Within PBE, cubic BaZrO$_3$ (space group Pm-3m) (P = 3 GPa) is found to have an electron effective mass of 0.49 m_e.
Within PET-OMat-S (machine-learned potential), In$_5$Bi (space group R-3m) (remark: doubtful: it relaxed to a cell whose proportions differ from the given one's by over 8%; without LO-TO splitting) is found to have a highest zone-center phonon of 111 cm-1.
Within r2SCAN, wurtzite BP (biaxial ε$_∥$ = -1%, (0001) plane) is found to have a lowest optical phonon at the zone centre (negative if imaginary) of 225.7 cm⁻¹.
Within PBEsol, Mo4MnFeB4 (space group P4/m) (+1% biaxial strain in the (001) plane) is found to have a volume of 10 Å³/atom.